DFT-r2SCAN predicts that Na₂RuNbO₆ (sodium ruthenium niobium oxide) [C2/m] has a density of 4.92 g/cm³, an energy above competing phases of 14 meV/atom, a cohesive energy of 5.25 eV/atom and a states at Fermi level of 0.04 per eV per atom.